| Compound | Space group | Theory | Remark | Magnetization M [μB per atom] |
|---|---|---|---|---|
| Fe₃Ir₅CoNi | Pm, monoclinic | TM | doubtful: the cells may be in different spin or electronic states, so their differences needn't come from the stated change | 0.71 |